With RPBE, we obtain for Cu diffusion along the coincidence interface of Ru(0001) with O-terminated α-quartz SiO2(0001) (matched at 13:4 surface cells, rotated by 13.9°, SiO2 strained by -0.9% and -0.9%) (remark: the same calculation in r2SCAN missed its lab check; an idealized interface) a segregation energy from its most stable site in bulk Ru (negative if bound) of -0.90 eV. With RPBE, we obtain for Zr diffusing along the (11-21)[1-100] STGB of hcp Ru (remark: the same calculation in r2SCAN missed its lab check) a segregation energy from its most stable site in bulk Ru (negative if bound) of -0.50 eV.